DFT results

At the GGA-PBEsol level, C54 titanium disilicide(010) (4.1 Å film) shows a near-Fermi-level density of states (DOS, window half-width ≈ 0.2 eV) of 0.770 states/eV per atom.
At the DFT-LDA level, TaNbAsP [Imm2, no. 44] shows a near-Fermi-level density of states (DOS, window half-width ≈ 0.2 eV) of 0.165 states/eV per atom.
According to DFT-LDA, the (0001) surface of Mg3Au [P63/mmc] (17.2 Å film) has a near-Fermi-level density of states (DOS, window half-width ≈ 0.2 eV) of 0.314 states/eV per atom.
At the DFT-LDA level, VPtSi(110) [F-43m, no. 216] (10.2 Å film) shows a near-Fermi-level density of states (DOS, window half-width ≈ 0.2 eV) of 0.839 states/eV per atom, a spin polarisation in the vicinity of the Fermi level of 9.18 % and a largest local spin magnetic moment μ<sub>spin</sub> of 1.226 μ_B.
According to PBE+D4, 4H-silver(0001) [P6<sub>3</sub>/mmc, no. 194] (16.3 Å film) (remark: doubtful: the k-mesh, or the interpolation on it, may be too coarse) has a near-Fermi-level density of states (DOS, window half-width ≈ 0.2 eV) of 0.285 states/eV per atom.
At the GGA-PBE level, Nb<sub>5</sub>CN<sub>4</sub>(001) [I4/m, no. 87] (6.6 Å film) shows a near-Fermi-level density of states (DOS, window half-width ≈ 0.2 eV) of 0.636 states/eV per atom.
According to r2SCAN meta-GGA, the (010) surface of TaWSi4 [Cmmm] (11.9 Å film) has a near-Fermi-level density of states (DOS, window half-width ≈ 0.2 eV) of 0.364 states/eV per atom.
At the GGA-PBE level, bct indium(101) (8.3 Å film) shows a near-Fermi-level density of states (DOS, window half-width ≈ 0.2 eV) of 0.508 states/eV per atom.
According to GGA-PBEsol, ordered TiSi<sub>0.5</sub>Ge<sub>0.5</sub>(11-20) [P-6m2, no. 187] (5.2 Å film) has a near-Fermi-level density of states (DOS, window half-width ≈ 0.2 eV) of 0.918 states/eV per atom.
According to rev-vdW-DF2, a sheet of TiPtSe<sub>3</sub>Te [Pm, no. 6] (1 layer) has a near-Fermi-level density of states (DOS, window half-width ≈ 0.2 eV) of 0.273 states/eV per atom.
According to DFT-LDA, NaZn<sub>2</sub>Ga<sub>2</sub>(100) [I4/mmm, no. 139] (5.9 Å film) has a near-Fermi-level density of states (DOS, window half-width ≈ 0.2 eV) of 0.407 states/eV per atom.
According to DFT-LDA, anti-CdI2-type dititanium oxide has a near-Fermi-level density of states (DOS, window half-width ≈ 0.2 eV) of 0.377 states/eV per atom.
According to r2SCAN+rVV10, a sheet of 1T-chromium ditelluride (1 layer) has a near-Fermi-level density of states (DOS, window half-width ≈ 0.2 eV) of 0.409 states/eV per atom, a spin polarisation in the vicinity of the Fermi level of 50.32 % and a largest local spin magnetic moment μ<sub>spin</sub> of 3.042 μ_B.
At the GGA-PBE level, hcp iron(0001) [P6<sub>3</sub>/mmc, no. 194] (15.4 Å film) (remark: doubtful) shows a near-Fermi-level density of states (DOS, window half-width ≈ 0.2 eV) of 1.415 states/eV per atom.
At the r2SCAN meta-GGA level, RuFe<sub>2</sub>Ni(110) [P4/mmm, no. 123] (8.4 Å film) shows a near-Fermi-level density of states (DOS, window half-width ≈ 0.2 eV) of 0.688 states/eV per atom, a spin polarisation in the vicinity of the Fermi level of -23.30 % and a largest local spin magnetic moment μ<sub>spin</sub> of 3.274 μ_B.
At the DFT-LDA level, molybdenum shows a near-Fermi-level density of states (DOS, window half-width ≈ 0.2 eV) of 0.621 states/eV per atom and an average Fermi velocity of 8.178 10⁵ m/s.
At the PW91 level, the (010) surface of In2Ga [Fmmm] (7.2 Å film) (remark: doubtful) shows a near-Fermi-level density of states (DOS, window half-width ≈ 0.2 eV) of 0.459 states/eV per atom.
At the rSCAN level, gallium [Cmce, no. 64] shows a near-Fermi-level density of states (DOS, window half-width ≈ 0.2 eV) of 0.201 states/eV per atom and an average Fermi velocity of 7.862 10⁵ m/s.
According to GGA-PBE, Fe<sub>3</sub>Co<sub>2</sub>Ni(010) [Cmmm, no. 65] (11.7 Å film) has a near-Fermi-level density of states (DOS, window half-width ≈ 0.2 eV) of 0.983 states/eV per atom, a spin polarisation in the vicinity of the Fermi level of -69.00 % and a largest local spin magnetic moment μ<sub>spin</sub> of 2.930 μ_B.
At the GGA-PBEsol level, a (110) film of CuSn<sub>4</sub> (about 8 Å thick, with Au for the outermost Sn) (remark: doubtful) shows a near-Fermi-level density of states (DOS, window half-width ≈ 0.2 eV) of 0.433 states/eV per atom.
According to GGA-PBE, Zr<sub>3</sub>CN<sub>2</sub>(001) [Immm, no. 71] (14.6 Å film) has a near-Fermi-level density of states (DOS, window half-width ≈ 0.2 eV) of 0.329 states/eV per atom.
According to WC, W2MoSi6 [C2/m] has a near-Fermi-level density of states (DOS, window half-width ≈ 0.2 eV) of 0.088 states/eV per atom.
According to GGA-PBEsol, niobium carbide(110) [F-43m, no. 216] (5.1 Å film) has a near-Fermi-level density of states (DOS, window half-width ≈ 0.2 eV) of 0.580 states/eV per atom.
At the DFT-LDA level, a sheet of ZrSeTe [P3m1] (3 layers) shows a near-Fermi-level density of states (DOS, window half-width ≈ 0.2 eV) of 0.233 states/eV per atom.